Calculated properties

AMSET (on r²SCAN's bands) predicts that tetragonal LuYGaSbO7 (No. 91) has a mobility of electrons in the photodiode of 70.5 cm²/(V s) and a mobility of holes in the photodiode of 8.7 cm²/(V s).
r2SCAN meta-GGA predicts that a (0 0 1) slab of tetragonal CuNi6O12 (No. 119) has a surface energy of 0.6 J/m².